DFT results

TiAlV₂C₄ (C2/m) by HSE06 (remark: doubtful: it includes the strain energy of another functional's geometry) -> formation energy -0.4 eV/atom